Simulation summary

B2GP-PLYP-D3(BJ)//ωB97X-D3(BJ) run on the gas-phase dissociative ionization e⁻ + HfCp2(OMe) → HfCp2 + OCH3⁺ (rearranged) + 2 e⁻ (remark: not checked against measurements; a ground state's spin is unsure) finished: thermochemical threshold at 0 K = 12.32 eV
PBE0-D3(BJ)//ωB97X-D3(BJ) run on the gas-phase ion-pair formation e⁻ + GeEtCl3 → GeCl3⁻ + C2H5⁺ + e⁻ (remark: not checked against measurements) finished: thermochemical threshold at 0 K = 7.55 eV
ωB97M-V//ωB97X-D3(BJ) run on gas-phase ion-pair formation e⁻ + HfCp2(OMe)2 → HfCp(OMe)2⁺ + Cp⁻ + e⁻ (remark: not checked against measurements) finished: thermochemical threshold at 0 K = 7.54 eV
r²SCAN-D4//ωB97X-D3(BJ) run on electron-impact fragmentation of Te(NH2)2 gas into the positive ion Te(NH2)⁺ and the negative ion NH2⁻ (remark: not checked against measurements; a ground state's spin is unsure) finished: thermochemical threshold at 0 K = 9.67 eV
PBE0-D3(BJ)//ωB97X-D3(BJ) run on gas-phase dissociative ionization e⁻ + GaMe(dmae) → Ga(dmae) + CH3⁺ + 2 e⁻, dmae: 2-dimethylaminoethoxo (remark: not checked against measurements) finished: thermochemical threshold at 0 K = 11.09 eV
B2GP-PLYP-D3(BJ)//ωB97X-D3(BJ) run on the gas-phase ion-pair formation e⁻ + SnBrI3 → SnBrI2⁺ + I⁻ + e⁻ (remark: not checked against measurements) finished: thermochemical threshold at 0 K = 7.22 eV
CCSD(T)//ωB97X-D3(BJ) run on gas-phase ion-pair formation e⁻ + MoO2(NMe2) → MoO2⁻ + NMe2⁺ + e⁻ (remark: not checked against measurements; some of this molecule's thresholds have a large triples correction; a ground state's spin is unsure; the ion is taken intact, though it has a lower isomer) finished: thermochemical threshold at 0 K = 10.90 eV
r²SCAN-D4//ωB97X-D3(BJ) run on the gas-phase dissociative ionization e⁻ + HfCpH3 → HfH3 + Cp⁺ + 2 e⁻ (remark: not checked against measurements) finished: thermochemical threshold at 0 K = 12.97 eV
CCSD(T)//ωB97X-D3(BJ) run on dissociative electron attachment to gas-phase NbBr4 yielding Br⁻ and NbBr3 (remark: not checked against measurements) finished: thermochemical threshold at 0 K = 0.21 eV
r²SCAN-D4//ωB97X-D3(BJ) run on the gas-phase dissociative ionization e⁻ + AlMeEt → AlMe + C2H5⁺ + 2 e⁻ (remark: not checked against measurements) finished: thermochemical threshold at 0 K = 10.01 eV
ωB97M-V//ωB97X-D3(BJ) run on gas-phase dissociative ionization e⁻ + hmds → (CH3)2SiNSi(CH3)3 + CH3⁺ + 2 e⁻, parent molecule: bis(trimethylsilyl)aminyl radical (remark: not checked against measurements) finished: thermochemical threshold at 0 K = 11.35 eV
CCSD(T)//ωB97X-D3(BJ) run on electron-induced dipolar dissociation of gaseous MoOS2 into S⁻ and MoOS⁺ (remark: not checked against measurements; some of this molecule's thresholds have a large triples correction; spin-contaminated) finished: thermochemical threshold at 0 K = 10.46 eV
B2GP-PLYP-D3(BJ)//ωB97X-D3(BJ) run on electron-attachment-induced fragmentation of vapor-phase GeH2I into GeH2⁻ and neutral I (remark: not checked against measurements) finished: thermochemical threshold at 0 K = 0.87 eV
CCSD(T)//ωB97X-D3(BJ) run on dissociative electron attachment to gas-phase MoOCl(NH2) yielding Cl⁻ and MoO(NH2) (remark: not checked against measurements; some of this molecule's thresholds have a large triples correction; a ground state's spin is unsure) finished: thermochemical threshold at 0 K = 0.86 eV
CCSD(T)//ωB97X-D3(BJ) run on electron-induced dipolar dissociation of gaseous BH2I into I⁻ and BH2⁺ (remark: not checked against measurements) finished: thermochemical threshold at 0 K = 8.93 eV
ωB97M-V//ωB97X-D3(BJ) run on gas-phase ion-pair formation e⁻ + SiH3(CH2tBu) → SiH3⁻ + CH2tBu⁺ (rearranged) + e⁻ (remark: not checked against measurements) finished: thermochemical threshold at 0 K = 8.60 eV
r²SCAN-D4//ωB97X-D3(BJ) run on gas-phase ion-pair formation e⁻ + InMe(NH2)2 → InMe(NH2)⁺ + NH2⁻ + e⁻ (remark: not checked against measurements) finished: thermochemical threshold at 0 K = 8.67 eV
r²SCAN-D4//ωB97X-D3(BJ) run on gas-phase dissociative ionization e⁻ + TaCl3(NEtMe) → TaCl3⁺ + NEtMe + 2 e⁻ (remark: not checked against measurements) finished: thermochemical threshold at 0 K = 11.19 eV
PBE0-D3(BJ)//ωB97X-D3(BJ) run on process TiCl4(g) + e⁻ → TiCl3(g) + Cl⁺(g) + 2e⁻ (remark: not checked against measurements) finished: thermochemical threshold at 0 K = 16.77 eV
PBE0-D3(BJ)//ωB97X-D3(BJ) run on gas-phase dissociative electron attachment e⁻ + B(CH2Ph)Cl2 → BCl2 + CH2Ph⁻ (remark: not checked against measurements) finished: thermochemical threshold at 0 K = 2.99 eV
PBE0-D3(BJ)//ωB97X-D3(BJ) run on the gas-phase dissociative ionization e⁻ + SiCl(NCO) → Si(NCO)⁺ + Cl + 2 e⁻ (remark: not checked against measurements) finished: thermochemical threshold at 0 K = 11.44 eV
PBE0-D3(BJ)//ωB97X-D3(BJ) run on the gas-phase dissociative electron attachment e⁻ + AlOI → AlO + I⁻ (remark: not checked against measurements) finished: thermochemical threshold at 0 K = -0.03 eV
ωB97M-V//ωB97X-D3(BJ) run on gas-phase dissociative ionization e⁻ + ZrMeF → ZrF + CH3⁺ + 2 e⁻ (remark: not checked against measurements; a ground state's spin is unsure) finished: thermochemical threshold at 0 K = 12.63 eV
PBE0-D3(BJ)//ωB97X-D3(BJ) run on the gas-phase ion-pair formation e⁻ + SiMe2F(NHSiMe3) → SiMe2F⁻ + NHSiMe3⁺ (rearranged) + e⁻ (remark: not checked against measurements) finished: thermochemical threshold at 0 K = 9.57 eV